When YScF6 in Fm-3m is calculated with GGA-PBEsol (remark: doubtful), the mean electron mass is 1.94 electron masses.